Ge₃Y [Cmcm, no. 63], (110) surface, 7.8 Å film; DFT-PBEsol; γ_surf: 1.24 J/m2
BiSn₂Sr₂ [Cmmm, no. 65], (110) surface, 8.7 Å film; r²SCAN+SOC (remark: doubtful: it includes the strain energy of another functional's geometry); γ_surf: 0.56 J/m2
Rh₂YZn₂ [P4/mbm, no. 127], (100) surface, 18.0 Å film; HSE12 (remark: doubtful: it includes the strain energy of another functional's geometry); γ_surf: 1.78 J/m2
CrB-type nickel monoboride, (001) surface, 8.9 Å film; DFT-PBEsol; γ_surf: 2.82 J/m2